Calculated properties

* α-cristobalite SiO2(101) with 4.9 single silanols per nm², band of the antisymmetric C-H stretch of CH2 bonded to C and Ru (2 modes per cell) at the reacting site after the step O-H* + Ru(EtCp)(dmpd) → O-Ru(dmpd)* + EtCpH (dmpd = 2,4-dimethylpentadienyl), 1.6 nm² cell: rev-vdW-DF2 (remark: such values missed their lab check in r2SCAN+rVV10; the product may have lower forms) intensity-weighted mean harmonic frequency 3064 cm^-1